Simulation summary

When a neutral La-on-Mg antisite (next to 2 Cu, 5 La, 4 Mg and 1 Pt) in Mg4La2PtCu in Amm2 (32-atom cell, from the pure elements) is calculated with r2SCAN, the formation energy is 0.84 eV.

When a neutral Cu-on-Al antisite (next to 6 Al and 4 Cu) in ZrCu5Al7 in C2 (26-atom cell, from the pure elements) is calculated with MACE-MPA-0 (machine-learned potential), the formation energy is -0.37 eV.

We ran r2SCAN on a neutral Rh-on-Sc antisite (next to 4 Al, 4 Rh and 6 Sc) in Sc3Rh2Al in P4/mmm (24-atom cell, from the pure elements) and found that its formation energy is 0.56 eV.

We ran HSE06 on neutral antisite copper on the lanthanum sublattice in Ca2LaCu in P4mm, #99 (32-atom supercell, elemental reference states) (remark: doubtful: it includes the strain energy of another functional's geometry) and found that its formation energy is 0.56 eV.

We ran r2SCAN+SOC on neutral antisite tellurium on the germanium sublattice in PtGeTe in Pca21, #29 (24-atom supercell, elemental reference states) (remark: doubtful: it includes the strain energy of another functional's geometry) and found that its formation energy is 1.34 eV.

When neutral antisite ruthenium on the copper sublattice (site 3 of 3) in RuCu3Zn4 in P4/mmm, #123 (32-atom supercell, elemental reference states) is calculated with AM05 (remark: doubtful: it includes the strain energy of another functional's geometry), the formation energy is 0.65 eV.

When the neutral indium vacancy (4-fold site) in In2Ga4N5As in P3, #143 (36-atom supercell, elemental reference states) is calculated with PBEsol, the formation energy is 6.09 eV.

When the neutral strontium vacancy (site 1 of 2) in ordered Ba0.25Sr0.75S in P4/mmm, #123 (32-atom supercell, elemental reference states) is calculated with r2SCAN, the formation energy is 8.22 eV.